TiTa2NbS8 (titanium tantalum niobium sulfide) [P2/m] | HISS | mean density of states in a window of roughly ±0.4 eV centred on EF: 0.362 states/eV per atom
Mg3Cu2Zn2P4 (magnesium copper zinc phosphide) [P-3m1] | GGA-PBEsol | mean density of states in a window of roughly ±0.4 eV centred on EF: 0.076 states/eV per atom
spinel ZnTi2O4 | SOGGA | mean density of states in a window of roughly ±0.4 eV centred on EF: 0.555 states/eV per atom
Ta2Sn3S10 [P-3m1] | r2SCAN+D3(BJ) | mean density of states in a window of roughly ±0.4 eV centred on EF: 0.242 states/eV per atom
Fe3Pd2Ni [Imma], +0.8% biaxial strain in the (001) plane | GGA-PBEsol | mean density of states in a window of roughly ±0.4 eV centred on EF: 0.731 states/eV per atom | spin polarisation in the vicinity of the Fermi level: -51.02 % | maximum local spin moment: 2.896 Bohr magnetons | E_strained − E_unstrained: 1.110 meV atom⁻¹ | mean in-plane stress (negative in compression): 1.765 GPa
Ti3Si5C8 [P3m1] | LDA | mean density of states in a window of roughly ±0.4 eV centred on EF: 0.463 states/eV per atom | maximum local spin moment: 0.000 Bohr magnetons
Ta4ReTe10 (tantalum rhenium telluride) [Cm], +2% biaxial strain in the (001) plane, other dimensions held | HISS | mean density of states in a window of roughly ±0.4 eV centred on EF: 0.323 states/eV per atom
AgPSe [Pnma] | GGA-PBEsol | mean density of states in a window of roughly ±0.4 eV centred on EF: 0.163 states/eV per atom
Ag-Au-Cu-In compound AgAuCu2In8 [I4/mmm] | r²SCAN | mean density of states in a window of roughly ±0.4 eV centred on EF: 0.337 states/eV per atom
Pt5Si3 (platinum silicide) [Pbam] | BEEF-vdW | mean density of states in a window of roughly ±0.4 eV centred on EF: 0.325 states/eV per atom
Ga5Al3NSb7 [Pmm2] | vdW-DF2 | mean density of states in a window of roughly ±0.4 eV centred on EF: 0.159 states/eV per atom
CuAsSe4 [I41md] | GGA-PBEsol | mean density of states in a window of roughly ±0.4 eV centred on EF: 0.770 states/eV per atom | energy relative to the C2/m phase: 213.8 meV atom⁻¹
Y-Co-In compound Y2CoIn8 [P4/mmm] | GGA-PBEsol | mean density of states in a window of roughly ±0.4 eV centred on EF: 0.421 states/eV per atom | modulus of rigidity (Hill average): 36.10 GPa | VRH-averaged elastic modulus E: 92.57 GPa | C11: 125.2 GPa | C12: 44.33 GPa | C13: 44.41 GPa
TaMn2S6 (tantalum manganese sulfide) [C2/m], spins alternating (010) planes | r2SCAN+D3(BJ) | mean density of states in a window of roughly ±0.4 eV centred on EF: 0.366 states/eV per atom | maximum local spin moment: 3.256 Bohr magnetons | energy difference ΔE with respect to the ferromagnetically initialised state: -13.29 meV per Mn atom
Sc-Hf-Tl-In compound Sc4Hf2TlIn [P4/mmm], +0.75% biaxial strain in the (001) plane | r²SCAN | mean density of states in a window of roughly ±0.4 eV centred on EF: 0.946 states/eV per atom | E_strained − E_unstrained: 0.429 meV atom⁻¹ | mean in-plane stress (negative in compression): 0.460 GPa
Ti-Mo-W-Fe compound Ti6MoWFe4 [I4/mmm] | GGA-PBEsol | mean density of states in a window of roughly ±0.4 eV centred on EF: 0.705 states/eV per atom
Au-In compound Au9In4 [P-43m], +1.5% biaxial strain in the (001) plane | r²SCAN | mean density of states in a window of roughly ±0.4 eV centred on EF: 0.227 states/eV per atom | E_strained − E_unstrained: 3.596 meV atom⁻¹ | mean in-plane stress (negative in compression): 1.775 GPa
ZrMoSn2S8 (zirconium molybdenum tin sulfide) [C2/m], +1.2% uniaxial strain along [100] | r²SCAN | mean density of states in a window of roughly ±0.4 eV centred on EF: 0.434 states/eV per atom | E_strained − E_unstrained: 0.699 meV atom⁻¹ | longitudinal stress in uniaxial tension (+) or compression (−): 0.905 GPa
Ni6Pd2Sn3Sb (nickel palladium tin antimonide) [Pmm2], +1% uniaxial strain along [001] | r²SCAN | mean density of states in a window of roughly ±0.4 eV centred on EF: 0.620 states/eV per atom | E_strained − E_unstrained: 0.701 meV atom⁻¹ | longitudinal stress in uniaxial tension (+) or compression (−): 1.393 GPa
La2FeO4 (lanthanum iron oxide) [I4/mmm] | r2SCAN-L | mean density of states in a window of roughly ±0.4 eV centred on EF: 0.329 states/eV per atom | spin polarisation in the vicinity of the Fermi level: -50.94 % | maximum local spin moment: 2.498 Bohr magnetons
C18H10Cl2Sb2O4 [P21/c] | HSE06+D3(BJ) | mean density of states in a window of roughly ±0.4 eV centred on EF: 0.048 states/eV per atom
Ti2FeNi9 [P4/mmm] | optPBE-vdW | mean density of states in a window of roughly ±0.4 eV centred on EF: 0.606 states/eV per atom | spin polarisation in the vicinity of the Fermi level: -24.76 % | maximum local spin moment: 2.949 Bohr magnetons
W2Re2Se5Te3 [P3m1] | LDA | mean density of states in a window of roughly ±0.4 eV centred on EF: 0.484 states/eV per atom | maximum local spin moment: 0.009 Bohr magnetons
Fe4Co3PdB4 (iron cobalt palladium boride) [Amm2], +5.4% shear strain between [100] and [010] | GGA-PBEsol | mean density of states in a window of roughly ±0.4 eV centred on EF: 0.898 states/eV per atom | spin polarisation in the vicinity of the Fermi level: -31.50 % | maximum local spin moment: 1.864 Bohr magnetons | E_strained − E_unstrained: 9.541 meV atom⁻¹ | shearing stress: 6.317 GPa